First-principles data

At the r²SCAN level, RuLa$_{3}$Sr (No. 65) shows a K$_{0}$ of 28 GPa.
According to r²SCAN, Sc$_{5}$Cu$_{5}$O$_{13}$ (No. 1) has a K$_{0}$ of 150 GPa.
According to r²SCAN+U, TaTiO$_{4}$ (No. 14) has a K$_{0}$ of 226 GPa.
At the r²SCAN level, In$_{2}$O$_{5}$P (No. 2) shows a K$_{0}$ of 98 GPa.
At the r²SCAN+rVV10 level, Ba4SbS2 (Cmcm) shows a K$_{0}$ of 33 GPa.
According to r²SCAN, ScZr2Zn6 (P6/mmm) has a K$_{0}$ of 105 GPa.
According to r²SCAN, CrMoSi$_{4}$ (No. 12) has a K$_{0}$ of 215 GPa.
According to r²SCAN+rVV10, C$_{9}$H$_{9}$NO$_{3}$S (No. 2) has a K$_{0}$ of 14 GPa.
According to r²SCAN+rVV10, YIn3Se6 (P21/m) has a K$_{0}$ of 62 GPa.
According to r²SCAN, Pd$_{6}$Sr$_{2}$As$_{3}$ (No. 189) has a K$_{0}$ of 100 GPa.
According to r²SCAN, NaYPO$_{4}$F (No. 12) has a K$_{0}$ of 114 GPa.
According to r²SCAN+rVV10, Mg$_{3}$TeSe$_{2}$ (No. 9) has a K$_{0}$ of 46 GPa.